1. bare Cu(110) following chlorine adsorption, 11.2 × 10¹⁴ cm⁻² Cl added, 0.72 nm² supercell: r2SCAN+rVV10 (remark: a rebuilt layer, which a real surface needn't reach; from a provisional projection) pre-modification mean ICOHP of the Cu-Cu back bonds that survive, at surface Cu that becomes bonded to 1 added Cl -0.83 eV, mean ICOHP per intact Cu–Cu back bond in the modified surface, surface Cu carrying 1 added Cl -0.80 eV